DFT results

transition-state theory on rev-vdW-DF2//r2SCAN+rVV10 gives the reaction Mo(cht)(CO)3 → Mo(cht)(CO)2* + CO* (Mo(cht)(CO)3 = tricarbonyl(cycloheptatriene)molybdenum) at a full inhibitor layer of aniline (bound by aniline → C6H6N* + ½ H2; 2.6 per nm²) on bare Mo(110) (1.54 nm² cell, gas at 10 Pa) (remark: not checked against measurements; a higher saddle may lie on the way; from a constrained structure, not a true saddle; with estimated vibrations) a log10 of the reverse rate constant in s⁻¹ at 250 °C of -1.8 and a log10 of the probability of reaction per gas-surface collision at 250 °C of -21.3.